Calculated properties

Compound  Symmetry  Theory  E_form [eV/atom]
cubic FeSeS  #198  PBEsol  -0.57
tetragonal CaTiIr2Ge  #119  PET-OMAD-S (machine-learned potential)  -0.66